Simulation summary

| Compound | Case | Method | Remark | Result |
|---|---|---|---|---|
| amorphous phase of In-Ga-Zn-O with 1:3:6 cation stoichiometry | Zn atom (bonded to 4 O at 1.94 to 2.04 Å) (the lower in coupling of 2 such), non-defective cell, melt-quench realization 6 | r²SCAN with semicore states | such values missed their lab check; a learned potential made the glass | quadrupole coupling C_Q of ⁶⁷Zn -9.4 MHz |
| amorphous phase of In-Ga-Zn-O with 1:1:4 cation stoichiometry | Zn atom (with a share of the trapped electrons; neighbours O at 1.96 and 1.97 Å; nearest metal Zn at 2.42 Å; 1.66 Å from the defect) at an O vacancy with one H 4.2 Å away (charge -1; as H on metal; the missing O was bonded to 4 Zn; the metals nearest to the vacant site are Zn at 1.5 Å, Zn at 1.7 Å, In at 2.1 Å, Zn at 2.7 Å and Zn at 3.3 Å) | HSE06 on r²SCAN geometries | such values missed their lab check; a learned potential made the glass; it may ionize in a larger cell; metals trap two of the electrons, and in HSE06 such forms are almost never as stable as charge +1 | quadrupole coupling C_Q of ⁶⁷Zn 38.8 MHz; field-gradient asymmetry η 0.35 |
| non-crystalline In-Zn oxide of metal composition In:Zn = 1:2 | Zn atom (bonded to 4 O; 1.84 Å from the defect) at an O vacancy (charge +2; the missing O was bonded to 1 In and 3 Zn; nearest metals Zn at 1.8 Å, In at 2.5 Å, Zn at 2.5 Å, Zn at 2.6 Å and In at 3.3 Å) | LAK on r²SCAN geometries | such values missed their lab check; a learned potential made the glass; includes a lasting rearrangement of the glass | quadrupole coupling C_Q of ⁶⁷Zn 23.1 MHz |
| amorphous phase of In-Ga-Zn-O with 5:1:6 cation stoichiometry | Zn atom (bonded to 4 O; 2.43 Å from the defect) at interstitial H (charge -1; as a hydroxyl; nearest metals Zn at 2.4 Å, Zn at 2.4 Å, In at 2.6 Å, In at 2.7 Å and Ga at 3.1 Å) | LAK on r²SCAN geometries | such values missed their lab check; a learned potential made the glass; it may ionize in a larger cell; metals trap two of the electrons, and in HSE06 such forms are almost never as stable as charge +1 | quadrupole coupling C_Q of ⁶⁷Zn -16.5 MHz |
| non-crystalline In-Zn oxide of metal composition In:Zn = 1:5 | Zn atom (bonded to 4 O; 2.10 Å from the defect) at an O vacancy holding one H (charge +1; as H on metal; the missing O was bonded to 4 Zn; nearest metals Zn at 1.9 Å, Zn at 2.0 Å, Zn at 2.1 Å, Zn at 2.1 Å and Zn at 3.5 Å) | LAK on r²SCAN geometries | such values missed their lab check; a learned potential made the glass | quadrupole coupling C_Q of ⁶⁷Zn 19.9 MHz |
| non-crystalline Ga-Zn oxide of metal composition Ga:Zn = 1:2 | Zn atom (bonded to 4 O; 2.72 Å from the defect) at interstitial H (charge -1; as H on metal; nearest metals Zn at 1.6 Å, Zn at 1.7 Å, Zn at 2.0 Å, Zn at 2.7 Å and Zn at 3.4 Å) | r²SCAN | such values missed their lab check; a learned potential made the glass; usually not the lowest form at this charge | quadrupole coupling C_Q of ⁶⁷Zn -33.2 MHz; field-gradient asymmetry η 0.86 |
| amorphous phase of In-Ga-Zn-O with 2:1:3 cation stoichiometry | Zn atom (bonded to 4 O; 3.01 Å from the defect) at two interstitial H from a split H2 (charge 0; as one H on metal and a hydroxyl; the metals nearest to either H are Zn at 1.7 Å, Zn at 1.8 Å, Zn at 2.2 Å, In at 2.6 Å and In at 2.8 Å) | HSE06 on r²SCAN geometries | such values missed their lab check; a learned potential made the glass; the sign means little, as η is near 1 | quadrupole coupling C_Q of ⁶⁷Zn -18.6 MHz |
| non-crystalline Ga-Zn oxide of metal composition Ga:Zn = 1:5 | Zn atom (bonded to 4 O; 2.30 Å from the defect) at an O vacancy (charge 0; the missing O was bonded to 1 Ga and 3 Zn; nearest metals Ga at 1.4 Å, Zn at 1.7 Å, Zn at 2.0 Å, Zn at 2.3 Å and Zn at 3.4 Å) | HSE06 on r²SCAN geometries | such values missed their lab check; a learned potential made the glass; the sign means little, as η is near 1 | quadrupole coupling C_Q of ⁶⁷Zn 22.3 MHz |
| non-crystalline Ga-Zn oxide of metal composition Ga:Zn = 2:1 | Zn atom (bonded to 4 O; 3.38 Å from the defect) at an O vacancy holding one H (charge +1; as H on metal; the missing O was bonded to 3 Ga; nearest metals Ga at 1.7 Å, Ga at 2.1 Å, Ga at 3.0 Å, Ga at 3.0 Å and Zn at 3.1 Å) | LAK on r²SCAN geometries | such values missed their lab check; a learned potential made the glass | quadrupole coupling C_Q of ⁶⁷Zn 23.4 MHz |
| amorphous In-Zn oxide (In:Zn = 1:3) | Zn atom (bonded to 4 O; 3.51 Å from the defect) at an O vacancy holding one H (charge -1; as H on metal; the missing O was bonded to 1 In and 3 Zn; nearest metals Zn at 1.5 Å, Zn at 1.9 Å, In at 2.2 Å, Zn at 2.7 Å and Zn at 2.9 Å) | LAK on r²SCAN geometries | such values missed their lab check; a learned potential made the glass; it may ionize in a larger cell; metals trap two of the electrons, and in HSE06 such forms are almost never as stable as charge +1 | quadrupole coupling C_Q of ⁶⁷Zn 18.6 MHz |
| amorphous In-Ga-Zn oxide (In:Ga:Zn = 2:3:1) | Zn atom (bonded to 4 O at 1.89 to 2.34 Å), defect-free, quenched sample 3 | r²SCAN with semicore states | such values missed their lab check; a learned potential made the glass | quadrupole coupling C_Q of ⁶⁷Zn 29.9 MHz |
| non-crystalline Ga-Zn oxide of metal composition Ga:Zn = 1:1 | Zn atom (bonded to 4 O at 1.97 to 2.08 Å), non-defective cell, melt-quench realization 7 | LAK on r²SCAN geometries | such values missed their lab check; a learned potential made the glass | quadrupole coupling C_Q of ⁶⁷Zn 26.2 MHz |
| non-crystalline In-Zn oxide of metal composition In:Zn = 1:1 | Zn atom (bonded to 4 O; 3.29 Å from the defect) at interstitial H (charge +1; as a hydroxyl; nearest metals Zn at 2.5 Å, Zn at 2.5 Å, Zn at 2.5 Å, In at 2.7 Å and In at 2.8 Å) | r²SCAN | such values missed their lab check; a learned potential made the glass; includes a lasting rearrangement of the glass | quadrupole coupling C_Q of ⁶⁷Zn 20.7 MHz; field-gradient asymmetry η 0.20 |